Computed values

compound & symmetry & system & functional & remark & eQV_zz/h for ⁹⁵Mo [MHz] \\
\hline
3C-SiC & F-43m & Mo on Si's site, 3C polytype, charge 0, spin 1, about Td symmetry, nucleus: Mo with 4 C at 2.03 Å, part of the defect and with the most spin & DFT-HSE06 & not checked against measurements & 0.00 \\
diamond (C) & - & Mo on a lattice site (MoC), charge -1, spin 1/2, about D2d symmetry, nucleus: Mo with 12 C at 1.86 to 2.59 Å, part of the defect and with the most spin & DD-PBE0 on HSE06 geometries & not checked against measurements & -5.10 \\